Calculations on lattice diffusion of O in Mo with r2SCAN (remark: this method missed its lab check; the path in the bulk is nearly flat, and its top is unsure) yield a Q (formation + migration) of 0.02 eV.
Calculations on lattice diffusion of Ta in Rh with r2SCAN (remark: this method missed its lab check) yield a Q (formation + migration) of 3.71 eV.